[hybrid DFT (HSE06)] monoclinic Al8P3As5 (space group P2), at the lattice parameters of Ga8P3As5: computed band gap = 2.1 eV
[DFT-PBE] cubic Ba2HfZrO6 (space group Fm-3m), under uniaxial strain of +3% in the [110] direction: computed band gap = 3.1 eV
[HSE06@PBE] cubic perovskite BiAlO3 (space group Pm-3m), started as Pm-3m: computed band gap = 3.0 eV
[HSE06@PBE] rhombohedral Ge3Sn3N8 (space group R-3m), under biaxial strain of +2% in the (11-20) plane, other dimensions fixed: computed band gap = 1.2 eV
[DFT-PBEsol] SbTaO4 (space group I-4m2): computed band gap = 0.6 eV [expt.: SbTaO4 (phase not stated): band gap = 3.7 eV (powder)]
[PBE0@PBE] tetragonal Ag2TaNbO6 (space group P4/mmm): computed band gap = 4.1 eV
[RPBE] trigonal InTlBi2 (space group P3m1), under 3 GPa: computed band gap = 0.0 eV
[AM05] rhombohedral BaTiO3, (0001) biaxial strain, ε = -1%: computed band gap = 2.3 eV [expt.: unstrained BaTiO3 (P4mm): band gap = 3.4 eV (bulk)]